hybrid DFT (HSE06) gives Fe-site Ni in YFe2SiP in I4mm, #107 (1 in 10) (remark: doubtful: it includes the strain energy of another functional's geometry) a substitution energy E_sub of -1.7 eV.
DFT (r2SCAN) gives the (100) surface of CoNi2Cu in I4/mmm, #139 (3.5 Å film) a surface energy of 2.2 J/m².
DFT (r2SCAN) gives MgTiIrGa in F-43m, #216 a calculated smallest direct gap of 1.375 eV.
DFT (PBEsol) predicts that the (001) surface of VPt3 in P21/m, #11 (8.9 Å film) has a magnetic moment per atom of 0.1 Bohr magnetons per atom.
PET-OMAD-S (machine-learned potential) gives a neutral Hg vacancy (site 1 of 4) in CdHg4Se3Te2 in Cm (30-atom cell, from the pure elements) a ΔEf of 1.7 eV.
r2SCAN+SOC predicts that Ge-site Ga in K4Au7Ge2 in R-3m, #166 (1 in 4) has a near-Fermi-level density of states (DOS, window half-width ≈ 0.4 eV) of 0.231 states/eV per atom.
BEEF-vdW predicts that CrGe2F6 in P-1, #2 has a largest local spin magnetic moment μ_spin of 3.736 μ_B.
hybrid DFT (HSE06) gives the (001) surface of Ti3CuAl2 in P2/m, #10 (13.7 Å film) an electron work function of 4.2 eV.
MACE-MPA-0 (machine-learned potential) gives Mn5Al in Cmmm, #65 an E_f of -0.1 eV/atom.
r2SCAN+D3(BJ) gives Al-site In in LaAg3Al2 in P6/mmm, #191 (1 in 12) a near-Fermi-level density of states (DOS, window half-width ≈ 0.4 eV) of 0.528 states/eV per atom.
DFT (r2SCAN) gives the (010) surface of TcP3 in Pnma (6.1 Å film) an electron work function of 4.8 eV.
Measurements on InTe (tetragonal, I4/mcm) find a hole mass of 0.26 m_e. r2SCAN+D4+SOC predicts that InTe in R-3m has a direction-averaged hole mass mh (harmonic mean) of 0.158 m0.
DFT (LDA) predicts that Ge-site Zn (4-fold site) in Sc2Ni4GaGe3 in P-4m2, #115 (1 in 12) has a near-Fermi-level density of states (DOS, window half-width ≈ 0.4 eV) of 0.660 states/eV per atom.
optB88-vdW gives the (100) surface of Hf4Se in I-42d, #122 (4.1 Å film) (remark: doubtful: it includes the strain energy of another functional's geometry) a surface energy of 1.9 J/m².
revTPSS predicts that a two-dimensional structure of MoTe2 in P-6m2, #187 (1 layer) has an electron effective mass m* of 0.52 m0.
HISS predicts that Y3Ag2Al in C2/m, #12 has a calculated energy gap of 0.0 eV.
hybrid DFT (HSE06) gives NbW6Mo5 in Immm, #71 (remark: doubtful: it includes the strain energy of another functional's geometry) an E_f of 0.0 eV/atom.
HISS predicts that the (10-10) surface of MgCu2 in P63/mmc (8.5 Å film) (remark: doubtful: it includes the strain energy of another functional's geometry) has a surface energy of 1.2 J/m².
DFT (PBEsol) predicts that Ge substituting for Al in Y2ScAlN4 in I-4 (1 in 4) (remark: doubtful: the moment doesn't fit the electron count, so bands are partly filled on this k-mesh) has a calculated largest eigenvalue gap in the neighborhood of the Fermi level of 1.909 eV and a calculated ε(lowest unoccupied) − ε(highest occupied) of 0.000 eV.
hybrid DFT (HSE06) predicts that the (10-10) surface of Ti6In2O in P-3m1 (20.3 Å film) has a calculated energy gap of 0.0 eV.
N12 gives a neutral vacancy on the In sublattice (10-fold site) in SrIr2In9 in P6/mmm, #191 (36-atom cell, from the pure elements) (remark: doubtful: it includes the strain energy of another functional's geometry) a ΔEf of 1.2 eV.
HISS predicts that the (100) surface of Hf2Zr3C5 in C2/m (9.5 Å film) has a calculated energy gap of 0.0 eV.
LMBJ gives a neutral O vacancy (site 4 of 7) in Mg2Zn5O7 in Cm (28-atom cell) a calculated largest eigenvalue gap in the neighborhood of the Fermi level of 3.157 eV and a calculated ε(lowest unoccupied) − ε(highest occupied) of 3.157 eV.
DFT (PBEsol) gives Mn2Co8Al3In3 in Pm a mean atomic volume of 13 Å³ per atom.
DFT (r2SCAN) predicts that neutral interstitial Li in SnSi3C2Ge2 in Fmm2, #42 (32-atom cell) (remark: doubtful: the cells may differ in a second way, such as a distortion that only some of them made, so their differences needn't come from the stated change) has a near-Fermi-level density of states (DOS, window half-width ≈ 0.4 eV) of 0.218 states/eV per atom.
When Fe (phase not stated) is measured, the mean surface energy is 2 J/m² (high temperature, creep of wires). DFT (r2SCAN) gives the (11-20) surface of Fe in P6/mmm, #191 (9.5 Å film) (remark: doubtful) a surface energy of 2.3 J/m².
DFT (PBEsol) gives Zn-site Ga (site 3 of 3) in Ca2PdZn4Si3 in P-4m2, #115 (1 in 12) (remark: doubtful: it relaxed to a cell whose proportions differ from the given one's by over 8%) a near-Fermi-level density of states (DOS, window half-width ≈ 0.4 eV) of 0.292 states/eV per atom.
HSE03 gives the (100) surface of GaTaO4 in C2/m, #12 (6.0 Å film) a CBM depth below vacuum of 2.6 eV.
hybrid DFT (HSE06) predicts that Te-site I in Cs2NaLiTe2 in P-4m2, #115 (1 in 8) has a substitution energy E_sub of 1.2 eV.
DFT (r2SCAN) predicts that the (11-20) surface of YZrHCl in R3m, #160 (7.0 Å film) has a CBM depth below vacuum of 2.7 eV.
DFT (PBEsol) predicts that the (010) surface of HfNb2MoC4 in C2/m, #12 (6.3 Å film) has an electron work function of 4.0 eV.
hybrid DFT (HSE06) predicts that the (010) surface of Ag2GeS3 in Cc, #9 (6.0 Å film) has an ionization potential (IP) of 6.4 eV.